{"compound": "1.5% biaxially tensile-strained SiO₂/Si(001) stack", "system": "Si vacancy (charge -1; spin moment 1 μB; 7.6 Å into the Si from the interface; nearest its centre are Si at 1.8 Å, Si at 2.0 Å and Si at 2.1 Å) in a stack", "method": "PBEsol on HSE06 geometries", "remark": "atoms' shifts narrowly missed their lab check; one small model of the interface", "Si 2p ΔBE due to the defect (initial state, single atom, r = 1.8 Å from the defect centre) [eV]": 0.43, "Si 2p ΔBE due to the defect (initial state, single atom, r = 2.0 Å from the defect centre) [eV]": -0.01, "Si 2p ΔBE due to the defect (initial state, single atom, r = 2.1 Å from the defect centre) [eV]": -0.62, "Si 2p ΔBE due to the defect (initial state, single atom, r = 2.5 Å from the defect centre) [eV]": -0.30, "defect-induced Si 2p XPS binding energy shift in the initial-state approximation for the one atom of the lower-valued of 2 types located 3.5 Å from the center of the defect [eV]": -0.10, "initial-state Si 2p BE shift due to the defect for the atom with the higher of 2 distinct values 3.5 Å from its center [eV]": 0.02}
{"compound": "nitrided 4H-SiC(112̄0)/SiO₂ stack", "system": "interstitial H (charge -1; 3.8 Å into the 4H-SiC from the interface; nearest its centre are H at 0.0 Å, Si at 1.8 Å and Si at 1.8 Å) in a stack", "method": "PBEsol on HSE06 geometries", "remark": "atoms' shifts narrowly missed their lab check; one small model of the interface", "change in Si 2p binding energy on introducing the defect (initial-state model, 3-atom average at 1.8 Å from the defect centre) [eV]": -0.50, "Si 2p ΔBE due to the defect (initial state, single atom, r = 1.9 Å from the defect centre) [eV]": -0.51, "defect-induced ΔEB(C 1s) (initial state, averaged over 3 atoms 2.2 Å from the defect center, lower of 2 distinct values there) [eV]": -0.62, "mean initial-state C 1s core-level shift (CLS) in binding energy due to the defect for 3 atoms at 2.2 Å from its centre (higher in value of 2 inequivalent sets there) [eV]": -0.59, "change in Si 2p binding energy on introducing the defect (initial-state model, 2-atom average at 3.5 Å from the defect centre) [eV]": -0.48, "N 1s ΔBE due to the defect (initial state, single atom, r = 3.6 Å from the defect centre) [eV]": -0.44}